monoclinic HfO2 in P21/c, Vac_Hf-Vac_O, charge -2, on the O site with 3 Hf at 2.04 to 2.14 Å, atom: Hf with 7 O at 2.00 to 2.34 Å, 3.3 Å from the defect / r2SCAN ΔSCF (remark: such values missed their lab check, which had only other elements; the frozen core may make Hf's shifts 10 to 20% too large) / EB(Hf 4f) − EB(Hf 4f, perfect crystal): -0.79 eV / Hf 4f initial-state CLS vs. defect-free bulk: -0.79 eV / core-hole screening component of the hafnium 4f XPS chemical shift vs. the defect-free crystal: 0.00 eV
amorphous SiO2 with an amorphous HfO2 overlayer, Hf atom (bonded to 6 O at 1.95 to 2.36 Å and 1 F at 2.09 Å; bonded to the added F; 1.4 Å into the amorphous HfO2 from the interface) at an O vacancy with added F (charge -1; 1.6 Å into the amorphous HfO2 from the interface) in a stack / PBEsol ΔSCF on HSE06 geometries (remark: atoms' shifts narrowly missed their lab check; one small model of the interface; includes a wider rearrangement of the stack; atoms move off their sites; the frozen core made Hf's shifts 21% too large in test molecules) / Hf 4f XPS peak shift toward higher binding energy from the average position inside the amorphous HfO2 before the defect is introduced: -0.15 eV / Hf 4f initial-state shift with respect to the average binding energy in the interior of the amorphous HfO2 without the defect: -0.31 eV / Hf 4f final-state shift, referenced to the mean peak position in the interior of the pristine amorphous HfO2: 0.16 eV